Calculated properties

bare Si(100), with buckled dimers (p(2×2)) versus methylated amorphous SiO2 (a model of SiOCH), with 2.8 Si-CH3 and 1.4 OH per nm², initial uptake of PH3 with no inhibitor, precursor at 10 Pa | transition-state theory on rev-vdW-DF2//r2SCAN+rVV10 (no better than guessing on published processes) (remark: this method missed its lab check on sticking probabilities; first steps on ideal surfaces, not a film's selectivity; one patch of a glass that a learned potential made; the limits are for a further step that takes 1 s or no time; the slab may have a lower form; this approach missed its lab check on selectivity; uptake on bare Si may be too low) | decadic logarithm of the rate of uptake on adsorbate-free Si normalised to that on SiOCH (lower bound, 400 °C): 19.0 | decadic logarithm of the rate of uptake on adsorbate-free Si normalised to that on SiOCH (lower bound, 500 °C): 14.9 | decadic logarithm of the rate of uptake on adsorbate-free Si normalised to that on SiOCH (lower bound, 600 °C): 11.7 | upper limit at 400 °C of log10(uptake rate on bare Si / uptake rate on SiOCH): 21.7 | upper limit at 500 °C of log10(uptake rate on bare Si / uptake rate on SiOCH): 19.2 | upper limit at 600 °C of log10(uptake rate on bare Si / uptake rate on SiOCH): 17.3